DFT results

LuCuSi (P63/mmc), r2SCAN structure by LAK + Boltzmann transport with a constant mean free path (remark: not checked against measurements) => transverse orbital magnetoresistance Δρ/ρ (averaged over three axes, with field times mean free path at 100 T nm) 1.8 %, transverse orbital magnetoresistance Δρ/ρ (averaged over three axes, with field times mean free path at 1000 T nm) 66 %, longitudinal orbital magnetoresistance Δρ/ρ (averaged over three axes, with field times mean free path at 100 T nm) 0.35 %, longitudinal orbital magnetoresistance Δρ/ρ (averaged over three axes, with field times mean free path at 1000 T nm) 7.5 %
noncrystalline SiO₂ surface with 4.1 OH per 100 Å², etch step (*O)SiF3 + CH2F2(g) → *OCH2F + SiF4(g) (CH2F2 breaking the last Si-O back bond; once the site has reacted with 2 HF), Si center with bond distances of 1.56, 1.57 and 1.57 Å to F and 1.60 Å to O before reaction, 1.60 Å bond cleaved, 1.45 nm² simulation cell by rev-vdW-DF2//r2SCAN+rVV10 (remark: not checked against measurements; a better way to the gas may need less; one patch of a glass that a learned potential made; one site of one small amorphous model; the surface is metastable, as it has a lower form) => desorption energy of the gaseous product 0.28 eV
rhombohedral Sb2Te3 (R-3m), interstitial F, in the growth that favours it most, with chemical potentials relative to the elements of -3.24 eV for F by r2SCAN+rVV10 with HSE06 band edges + a hydrogenic model with r2SCAN's band mass (remark: an unsure finite-size correction; a lower state may be missing; not checked against measurements) => formation energy with Fermi level at valence band top (charge 0) 0.94 eV
rutile germanium dioxide, defect pair of fluorine at the oxygen position and nitrogen at the oxygen position (F_O–N_O), ground-state structure at each charge state q by r²SCAN (remark: the supercell may bias an open shell's anisotropy; not checked against measurements) => lowest principal value of the elastic dipole (positive if it expands the crystal) (charge +1, Fermi level at the valence band top) -1.3 eV, middle principal value of the elastic dipole (positive if it expands the crystal) (charge +1, Fermi level at the valence band top) 7.4 eV, highest principal value of the elastic dipole (positive if it expands the crystal) (charge +1, Fermi level at the valence band top) 11.7 eV